{"formula": "Fe2Co4InGe", "sg": "R-3m", "xc": "DFT (PBEsol)", "largest spin moment on one atom [μB]": 2.859}
{"formula": "HfGeO4", "sg": "P-4m2", "xc": "RPBE", "electron effective mass [m_e]": 0.24}
{"formula": "LiMnS2", "sg": "C2/m", "xc": "HSE06 hybrid DFT", "remark": "not the ground state", "magnetic moment [μB/atom]": 0.00}
{"formula": "fluorite CdF2", "sg": "Fm-3m", "xc": "revPBE", "electron effective mass [m_e]": 0.39, "experiment": "electron mass 0.4 m_e"}
{"formula": "La2Ir2Ga3Sb3", "sg": "Cm", "case": "under biaxial strain of +2% in the (001) plane", "xc": "PET-MAD-S 1.6 (machine-learned potential)", "volume [Å³/atom]": 23.3}
{"formula": "GaB2N2P", "sg": "P3m1", "case": "under 10 GPa", "xc": "DFT-LDA", "computed smallest direct gap [eV]": 1.519}
{"formula": "MgZnO2", "sg": "P3m1", "xc": "PBE0", "computed band gap [eV]": 4.22, "experiment": "Mg0.5Zn0.5O (alloy): band gap 4.5 eV (film, metastable solid solution)"}
{"formula": "WSeTe", "sg": "P63mc", "case": "+2% uniaxial strain along [11-20], other dimensions held", "xc": "HSE06@PBE", "computed smallest direct gap [eV]": 1.808}
{"formula": "TiWO5", "sg": "I4mm", "xc": "DFT (PBEsol)", "volume [Å³/atom]": 17.4}
{"formula": "RuRhCo2", "sg": "P2/m", "xc": "MACE-MPA-0 (machine-learned potential)", "bulk modulus [GPa]": 223}
{"formula": "Al4TeSe2S", "case": "sheet", "xc": "DFT (PBE)", "remark": "doubtful", "ionization potential [eV]": 5.47}
{"formula": "W3SeO12", "sg": "P4mm", "case": "under 4 GPa", "xc": "PET-OMat-S (machine-learned potential)", "volume [Å³/atom]": 13.7}